Simulation summary

When KGaAl2SnP4 in R3m is calculated with HSE06, the computed VBM–CBM gap is 1.6 eV.